Computed values

Mg₂CrRuO₆ (#146)
functional: r2SCAN+U
calculated band gap: 1.01 eV

LiMn2O4 (Imma)
functional: r2SCAN meta-GGA
largest atomic moment: 3.23 μB
magnetisation: 0.00 T
lead of parallel spins over the best other order: -32 meV per magnetic atom

Ba₂CaBi₂ (#36)
functional: r2SCAN+rVV10
formation energy: -1.15 eV per atom

PaUV (P63/mmc)
functional: GGA-PBE
volume: 18.8 Å³ per atom

Rb3BiF6 (P-31c)
functional: r2SCAN meta-GGA
magnetic moment: 0.00 μB per atom

As₂Se₂S (#36)
functional: optB88-vdW
density: 4.19 g/cm³

Ba₃In₂Sn₂ (#51)
functional: r2SCAN meta-GGA
formation energy: -0.74 eV per atom

Cs2NiCrS4 (C2)
functional: r2SCAN meta-GGA
volume: 28.2 Å³ per atom

Na₂Ga₂Se₃ (#12)
functional: r2SCAN meta-GGA
density: 4.14 g/cm³
energy above competing phases: -43 meV/atom
cohesive energy: 3.22 eV/atom

Li₂PbBr₄ (#123)
functional: r2SCAN+rVV10
volume: 28.4 Å³ per atom

CsCrOF2 (Cmcm)
functional: r2SCAN+rVV10
formation energy: -2.70 eV per atom

Na₂PtBi (#216)
functional: r2SCAN meta-GGA
density: 9.01 g/cm³
cohesive energy: 2.85 eV/atom
states at Fermi level: 0.39 per eV per atom